Calculated properties

Calculations on a substitutional bromine impurity at the iodine site in rhenium iodide (ReI3) (P21/m, No. 11) (2e site (0.46, 0.25, 0.56), in equilibrium with the decomposition products of the host) with r2SCAN+rVV10 with HSE06 band edges yield a defect formation energy of the 0 charge state for E_F at the valence band edge of 0.53 eV.
Calculations on Sr on Cs's site in CsOH (Pnma) (in the growth that favours it most) with r2SCAN with HSE06 band edges yield a defect formation energy of the +1 charge state for E_F at the valence band edge of -2.45 eV.
Calculations on an aluminum vacancy in calcium aluminum arsenide (Ca3Al2As4) (C2/c, No. 15) (at the allowed chemical potentials that minimize its formation energy) with r2SCAN with HSE06 band edges (remark: further charges may be stable) yield a defect formation energy of the +1 charge state for E_F at the valence band edge of 1.87 eV, a defect formation energy of the -1 charge state for E_F at the valence band edge of 2.13 eV, a defect formation energy of the -2 charge state for E_F at the valence band edge of 2.73 eV and a defect formation energy of the -3 charge state for E_F at the valence band edge of 3.49 eV.
With r2SCAN with HSE06 band edges, we obtain for an aluminum-on-calcium antisite defect in calcium aluminum oxide (CaAl4O7) (C2/c, No. 15) (at the allowed chemical potentials that minimize its formation energy) (remark: further charges may be stable) a defect formation energy of the +1 charge state for E_F at the valence band edge of -1.40 eV and a defect formation energy of the -1 charge state for E_F at the valence band edge of 9.21 eV.
With r2SCAN+rVV10 with HSE06 band edges, we obtain for a substitutional fluorine impurity at the sulfur site in r-BS (R-3m, No. 166) (at the allowed chemical potentials that minimize its formation energy) a defect formation energy of the +1 charge state for E_F at the valence band edge of 2.42 eV, a defect formation energy of the 0 charge state for E_F at the valence band edge of 3.42 eV and a defect formation energy of the -1 charge state for E_F at the valence band edge of 5.47 eV.
Calculations on a substitutional silicon impurity at the nitrogen site in rock-salt YN (at the allowed chemical potentials that minimize its formation energy) with r2SCAN with HSE06 band edges (remark: further charges may be stable) yield a defect formation energy of the 0 charge state for E_F at the valence band edge of 4.42 eV and a defect formation energy of the -1 charge state for E_F at the valence band edge of 5.51 eV.
Calculations on a phosphorus vacancy in strontium phosphide (SrP3) (C2/m, No. 12) (4i site, fractional coordinates 0.33, 0, 0.34, growth regime where this defect forms most readily) with r2SCAN with HSE06 band edges (remark: further charges may be stable) yield a defect formation energy of the +1 charge state for E_F at the valence band edge of 0.16 eV, a defect formation energy of the 0 charge state for E_F at the valence band edge of 1.10 eV and a defect formation energy of the -1 charge state for E_F at the valence band edge of 2.43 eV.
With r2SCAN with HSE06 band edges, we obtain for a phosphorus vacancy in Mg2SnGeP4 (I-4, No. 82) (at the allowed chemical potentials that minimize its formation energy) a defect formation energy of the -3 charge state for E_F at the valence band edge of 8.58 eV.
Calculations on a silicon vacancy in chalcopyrite BeSiAs2 (I-42d, No. 122) (at the allowed chemical potentials that minimize its formation energy) with r2SCAN with HSE06 band edges (remark: further charges may be stable) yield a defect formation energy of the -4 charge state for E_F at the valence band edge of 8.65 eV.
With r2SCAN with HSE06 band edges, we obtain for Si on B's site in YWB4 (Pbam) (site 4h at 0.21 0.81 0.5, in the growth that favours it most) a defect formation energy of the +1 charge state for E_F at the valence band edge of 0.74 eV and a defect formation energy of the 0 charge state for E_F at the valence band edge of 1.16 eV.
Calculations on Mn on Al's site in AgAlTeSe (I212121) (in the growth that favours it most) with r2SCAN+rVV10 with HSE06 band edges (remark: further charges may be stable) yield a defect formation energy of the -1 charge state for E_F at the valence band edge of 1.44 eV.
Calculations on Fe on Hf's site in Cu2HfSe3 (C2/m) (in the growth that favours it most) with r2SCAN with HSE06 band edges (remark: further charges may be stable) yield a defect formation energy of the 0 charge state for E_F at the valence band edge of 1.18 eV, a defect formation energy of the -1 charge state for E_F at the valence band edge of 1.24 eV and a defect formation energy of the -2 charge state for E_F at the valence band edge of 2.53 eV.
With r2SCAN with HSE06 band edges, we obtain for a substitutional antimony impurity at the tellurium site in MgGeTeO6 (P-31c, No. 163) (in equilibrium with the competing phases the host would decompose into) (remark: further charges may be stable) a defect formation energy of the 0 charge state for E_F at the valence band edge of 2.04 eV and a defect formation energy of the -1 charge state for E_F at the valence band edge of 3.76 eV.
With r2SCAN+rVV10 with HSE06 band edges, we obtain for Cl on S's site in 1T-PtS2 (P-3m1) (in the growth that favours it most) a defect formation energy of the +1 charge state for E_F at the valence band edge of 0.79 eV, a defect formation energy of the 0 charge state for E_F at the valence band edge of 1.56 eV, a defect formation energy of the -1 charge state for E_F at the valence band edge of 3.11 eV and a defect formation energy of the -2 charge state for E_F at the valence band edge of 4.66 eV.
With r2SCAN with HSE06 band edges, we obtain for a substitutional sodium impurity at the calcium site in cotunnite-type CaH2 (at the allowed chemical potentials that minimize its formation energy) a defect formation energy of the +1 charge state for E_F at the valence band edge of 0.85 eV and a defect formation energy of the -1 charge state for E_F at the valence band edge of 3.64 eV.
Calculations on a silicon-on-germanium antisite defect in Mg2GeSiN4 (Pmn21, No. 31) (at the allowed chemical potentials that minimize its formation energy) with r2SCAN with HSE06 band edges yield a defect formation energy of the 0 charge state for E_F at the valence band edge of 0.15 eV.